Ag<sub>Sn</sub> in tetragonal rutile SnO<sub>2</sub> (most favourable atomic arrangement for each defect charge) was studied in DD-r2SCAN (remark: not checked against measurements), where its relaxation volume (charge +1, Fermi level at the valence band top) equals -3.7 Å³, its relaxation volume (charge +1, Fermi level at the conduction band bottom) equals 4.9 Å³, its slope of the formation energy with tensile biaxial strain in the (001) plane (charge +1, Fermi level at the valence band top) equals 82 meV/% and its slope of the formation energy with tensile strain under uniaxial stress along [100] (charge +1, Fermi level at the valence band top) equals 16 meV/%. gaseous C2H5I (name: iodoethane) was studied in ωB97M-V without VV10//ωB97X-D3(BJ), where its dipole moment equals 1.98 D. a 5-layer stack of WSe2 in AbA BcB CaC AcA CbC stacking (sites lettered from the bottom, anions in capitals) was studied in r2SCAN+rVV10 (remark: not checked against measurements), where its interlayer binding energy (per interface) equals 22.05 meV/Å², its electrostatic potential step (vacuum above minus below) equals -144.8 mV and its out-of-plane 2D polarization (positive upward) equals -1.282 pC/m. Bis(acetylacetonato)dioxomolybdenum adsorbed on a full inhibitor layer of aniline (bound by aniline → C6H6N* + ½ H2; 2.0 per nm²) on bare W(110) (1.48 nm² cell, gas at 10 Pa) was studied in transition-state theory on optB88-vdW//r2SCAN+rVV10 (remark: not checked against measurements; with estimated vibrations), where its log10 of the equilibrium fractional coverage by the intact molecule, ignoring reactions (250 °C) equals 0.0. Within HSE06 + Boltzmann transport with a constant relaxation time, tetragonal SrIrGe<sub>3</sub> (No. 107) (at the r2SCAN equilibrium geometry) (remark: the same calculation in r2SCAN missed its lab check on Hall coefficients for a constant mean free path; the mean Hall coefficient's sign depends on the scattering that is assumed) is found to have an ordinary weak-field Hall coefficient at 295 K (negative if electron-like) (field along a) of 2.11 ×10⁻¹⁰ m³/C, an ordinary weak-field Hall coefficient at 295 K (negative if electron-like) (field along c) of 3.98 ×10⁻¹⁰ m³/C and an ordinary weak-field Hall coefficient at 295 K (negative if electron-like) (averaged over directions) of 2.73 ×10⁻¹⁰ m³/C. Within PBEsol ΔSCF on r2SCAN+rVV10 geometries, an N atom (in C4H12N2Si; bonded to 2 C and Si, and to Ru of the surface) of reacted SiH2(NMe2)2 (split into C4H13N2Si (on Ru) and H (on Ru)) on bare Ru(0001) (coverage 0.99 per nm²) (remark: not checked against measurements; other products may be lower) is found to have a core-level N 1s binding-energy shift (relative to N bonded to 2 C and Si in gaseous SiH2(NMe2)2, after adding the adsorbate-free surface's work function) of 0.04 eV. 4-methylamino-3-penten-2-one adsorbed on bare Cu(111) (coverage 1.14 per nm², intact) was studied in vdW-DF2, where its shortest bond from adsorbate O to surface Cu equals 2.29 Å. Si substituting for Al at the Σ3 (112)[1-10] symmetric tilt grain boundary in L12 Al3Sc (0.61 solutes per nm² of boundary) was studied in PBEsol (remark: not checked against measurements), where its segregation energy from the same sort of site in bulk Al3Sc (negative if bound) (most stable site) equals -0.58 eV. Na on Ga's site in alpha-Ga2O3 (R-3c) was studied in HSE06, where its distance from the Na atom to its nearest neighbour, O (charge 0) equals 2.01 Å, its displacement of the Na atom from the lattice site (charge 0) equals 0.26 Å, its distance from the Na atom to its nearest neighbour, O (charge -1) equals 2.10 Å, its displacement of the Na atom from the lattice site (charge -1) equals 0.10 Å, its distance from the Na atom to its nearest neighbour, O (charge -2) equals 2.10 Å and its displacement of the Na atom from the lattice site (charge -2) equals 0.09 Å. Within harmonic transition-state theory on optB88-vdW//rev-vdW-DF2, the reaction RhCp(CO)2* + O* → Rh(cyclo[CCHCHCHCH])(CO)2* + OH* on Rh(111) (remark: the same calculation in rev-vdW-DF2 missed its lab check on barriers) is found to have a log10 of the forward rate constant in s⁻¹ (200 °C, per site at unit coverages) of 2.8, a log10 of the forward rate constant in s⁻¹ (300 °C, per site at unit coverages) of 4.5 and a log10 of the forward rate constant in s⁻¹ (400 °C, per site at unit coverages) of 5.7. A Ga atom (bonded to 4 O; 2.30 Å from the defect) at an O vacancy holding two H (charge +2; as one H on metal and a hydroxyl; the missing O was bonded to 3 In; nearest metals In at 2.0 Å, In at 2.1 Å, In at 2.3 Å, Zn at 3.1 Å and In at 3.2 Å) in amorphous InGaZnO4 was studied in HSE06 on r2SCAN geometries (remark: such values missed their lab check; a learned potential made the glass), where its quadrupole coupling C_Q of ⁷¹Ga equals 17.3 MHz. the gas-phase reaction Al(CH3)2Br → Al(CH2)Br + CH4 was studied in PBE0-D3(BJ) (remark: not checked against measurements), where its reaction enthalpy at 298 K equals 292.2 kJ/mol and its reaction entropy at 298 K and 1 bar equals 123 J/(mol K). A Zn atom (bonded to 4 O; 2.50 Å from the defect) at an O vacancy holding one H (charge -1; as H on metal; the missing O was bonded to 1 In and 3 Zn; nearest metals Zn at 1.5 Å, Zn at 2.0 Å, Zn at 2.1 Å, In at 2.1 Å and In at 3.5 Å) in amorphous In-Zn-O with In:Zn = 1:3 was studied in r²SCAN (remark: such values missed their lab check; a learned potential made the glass; it may ionize in a larger cell; metals trap two of the electrons, and in HSE06 such forms are almost never as stable as charge +1; the sign means little, as η is near 1), where its quadrupole coupling C_Q of ⁶⁷Zn equals 19.7 MHz and its field-gradient asymmetry η equals 0.91. Within r²SCAN, the asymmetric (-2 0 1)/(-9 1 2) grain boundary with 45° misorientation in θ-CuAl<sub>2</sub> is found to have a radius of the largest interstitial hole, to the nearest nucleus of 2.14 Å. Within r2SCAN + Landauer transport, Cu-decorated Σ3 (112)[1-10] coherent twin boundary of bcc Mo (substitutional (Mo replaced), solute loading 1.37 atoms per nm²) (remark: this method missed its lab check on pure metals' clean boundaries; may not be converged) is found to have a specific resistance added to the clean boundary's of 0.057 fΩ m², a specific resistance of 0.717 fΩ m², a mean electron reflection probability of 46.3 % and a Landauer conductance per area of 0.6447 ×10¹⁵ S/m². Within r²SCAN, C<sub>i</sub> in cubic NiAl (No. 221) (lowest-energy site, C coordinated by 2 Ni and 4 Al) (remark: rough, from a coarse k-mesh) is found to have a relaxation volume of 10.3 Å³. An O atom (in ClMoO2; bonded to Mo, and to Hf of the surface; one of 2 alike) of the adsorbed product of the step O-H* + MoO2Cl2 → O-MoO2Cl* + HCl on hydroxylated m-HfO<sub>2</sub>(-111) slab with 2.3 singly coordinated and 2.3 bridge-bonded OH groups per nm² of surface (adsorption density 0.76 nm⁻²) was studied in r2SCAN on r2SCAN+rVV10 geometries (remark: the product may have lower forms), where its Bader charge of O (ground state) equals -0.99 e, its Bader charge of O (with the core hole, counting its charge) equals -0.65 e and its adsorbate's gain of Bader electrons with the core hole (which overstates the charge transfer) equals 0.37. An O atom (bonded to 1 In, 1 Ga and 2 Zn; 2.52 Å from the defect) at an O vacancy holding one H (charge -1; as H on metal; the missing O was bonded to 2 In and 2 Zn; nearest metals Zn at 2.0 Å, In at 2.1 Å, In at 2.3 Å, Zn at 2.4 Å and Ga at 2.7 Å) in amorphous In-Ga-Zn-O (In:Ga:Zn = 2:1:2) was studied in r²SCAN (remark: such values missed their lab check; a learned potential made the glass; it may ionize in a larger cell; metals trap two of the electrons, and in HSE06 such forms are almost never as stable as charge +1), where its quadrupole coupling C_Q of ¹⁷O equals 2.77 MHz and its field-gradient asymmetry η equals 0.57. Within harmonic transition-state theory on r2SCAN+rVV10//rev-vdW-DF2, the reaction MoO2(NH2)Cl* → MoO2(HCl)(NH)* on Mo/N-terminated β-Mo2N(001) (remark: the same calculation in rev-vdW-DF2 missed its lab check on barriers; the program warned about an electronic state; probably too high; no saddle, and the path may rise further) is found to have a log10 of the forward rate constant in s⁻¹ (200 °C) of -14.2, a log10 of the forward rate constant in s⁻¹ (300 °C) of -9.0, a log10 of the forward rate constant in s⁻¹ (400 °C) of -5.4 and a log10 of the backward rate constant in s⁻¹ (300 °C) of 13.1. The reaction O-Hf(C5H5)(NMe2)2* + HCOOH → O-Hf(C5H5)(NMe2)(O2CH)* + HNMe2 (co-reactant's ligand exchange; following O-H* + HfCp(NMe2)3 → O-Hf(C5H5)(NMe2)2* + HNMe2; the grafted Hf is bonded to one O of the surface) on α-cristobalite SiO<sub>2</sub>(101) with 4.9 Q3 silanols (single Si-OH) per nm² (cell cross-section 1.63 nm² parallel to the surface) was studied in transition-state theory on rev-vdW-DF2//r2SCAN+rVV10 (remark: r2SCAN+rVV10 missed its lab check on barriers), where its log10 of the rate constant of crossing the barrier in s⁻¹ (from the adsorbed state, 300 °C) equals 11.5 and its log10 of the rate constant of crossing the barrier in s⁻¹ (from the adsorbed state, 400 °C) equals 11.6. aqueous [Ir(NH3)2(H2O)4]³⁺ (octahedral, singlet) was studied in B3LYP-D4/C-PCM with no outer waters, where its O-H bond length of the most positive H equals 0.975 Å, its zero-point energy equals 483.7 kJ/mol and its coordination number of Ir equals 6. Within ωB97M-V without VV10//ωB97X-D3(BJ), gaseous Hf(SH)3 (name: tris(sulfanyl)hafnium) (remark: not checked against measurements) is found to have a mean static electronic polarizability of 16.7 Å³. The N primary knock-on atom (PKA) in Si<sub>3</sub>N<sub>4</sub> (single run in a 182-atom β-Si<sub>3</sub>N<sub>4</sub> supercell at 0 K, primary knock-on atom on a threefold axis with 3 Si nearest neighbours, launched with 32.6 eV roughly 3° off [11-20], 22° from head-on with one of them, on a line missing the N atom 4.8 Å ahead by 0.2 Å) was studied in RPBE on r2SCAN geometries (remark: not checked against measurements), where its potential energy over the perfect crystal's (at the trajectory's highest frame) equals 23.89 eV. Within harmonic transition-state theory on r2SCAN+rVV10//rev-vdW-DF2, *CH3C(CH)N → *CH3C(C)N + *H on Al3Ta(110) (Al-terminated) (remark: the same calculation in rev-vdW-DF2 missed its lab check on barriers; no saddle, as the path falls straight to the products) is found to have a log10 of the forward rate constant in s⁻¹ (200 °C) of -2.9, a log10 of the forward rate constant in s⁻¹ (300 °C) of -0.3, a log10 of the forward rate constant in s⁻¹ (400 °C) of 1.5 and a log10 of the backward rate constant in s⁻¹ (300 °C, per site at unit coverages) of 3.0.